DFT results

r²SCAN+rVV10 gives the reaction SiH4(g) → SiH3* + H* (dissociative adsorption; SiH3 goes to the P atom and H to the In atom) at two bonded surface atoms (bare In and bare P) on adsorbate-free InP(110) (1.47 nm² cell) a post-reaction bond distance R(Si-P) of the newly formed bond of 2.23 Å and a post-reaction bond distance R(H-In) of the newly formed bond of 1.73 Å.